TaNbPd6 (space group P21/m) / r2SCAN / mean atomic volume 15.3 Å³/atom
Mg5ZnSe3Te3 (space group P3m1), +1.5% (11-20) biaxial strain, out-of-plane dimension fixed / BLYP / computed bandgap 1.41 eV
Mn3Co2Ni7 (space group Pmmm) / PBEsol / largest Co–ligand distance in the first coordination shell 2.480 angstrom
CrCoPt2 (space group P4/mmm), +3% biaxial strain parallel to (001) / PBEsol (remark: doubtful) / average DOS within approximately ±0.2 eV of the Fermi level 1.103 states/eV per atom / mean Fermi velocity ⟨vF⟩ 2.617 10⁵ m/s / spin polarization ratio near the Fermi energy 91.04 % / largest on-site spin moment 2.722 μ_B / ΔE vs. the undeformed cell 26.01 meV per atom / ⟨σ∥⟩ (tension positive) 9.528 GPa
CdSnSTe (space group Cm), P = 3 GPa / PBEsol / largest S–ligand distance in the first coordination shell 2.892 angstrom / ΔV/V -4.628 %
alpha-sodium monouranate / r2SCAN+D4 / computed bandgap 2.13 eV
hafnium disulfide (space group P-6m2) / LDA / median energy of optical excitations 4.132 eV
Ge3S5Te (space group P3m1) / rev-vdW-DF2 / mean atomic volume 20.9 Å³/atom
TiNiCu4Al2 (space group Pmmm) / EAM (force field) / lowest zone-centre optic mode frequency (negative when imaginary) 96.88 cm^-1
Ba2Zn2Ge (space group C2/c), in the Ba2Zn2Sn lattice / r2SCAN (remark: doubtful: the cells may differ in a second way, such as a distortion that only some of them made, so their differences needn't come from the stated change) / average distance from the Ge site to its 4 nearest neighbors 2.731 angstrom
HgSnBi2 (space group Pmmn) / optB88-vdW (remark: doubtful: it includes the strain energy of another functional's geometry) / formation energy from the elements 0.03 eV per atom
CH7Ga3O (space group P-1), -3.6% (010) biaxial strain, out-of-plane dimension fixed / HSE06+D3(BJ) / computed bandgap 3.48 eV